{"compound": "trigonal InAl₅N₆", "space_group": "P3m1", "method": "B3LYP", "computed Eg (direct) [eV]": 3.106}
{"compound": "BaPbZr2O6", "space_group": "Pmm2", "system": "-3.6% uniaxial strain along [100]", "method": "HSE06", "computed Eg (direct) [eV]": 4.995}